First-principles data

Formula & Space group & Functional & Result & experiment \\
\hline
SrAg2SiS4 & I-42m & r2SCAN meta-GGA & density ρ 4.35 g/cm^3; E_coh per atom 4.02 eV per atom & density 4.379 g/cm³ (tetragonal, X-ray density) \\
MgInSe2 & I-4 & DD-r²SCANH with spin-orbit coupling & calculated electronic band gap 0.95 eV & - \\
ZrCr2B6 & P6/mmm & r2SCAN meta-GGA & largest site-resolved magnetic moment 2.11 μ_B; net magnetization 0.00 T; absolute spin polarisation at the Fermi level 0.0 %; lowest energy among non-FM spin configurations, referenced to FM -7 meV per magnetic atom & - \\
Rb2UTcO6 & Fm-3m & r²SCAN+U & ΔHf -2.46 eV per atom & - \\